Simulation summary

CAM-B3LYP gives monoclinic AgYTeSe (space group P2/m) a calculated band gap Eg of 3.88 eV.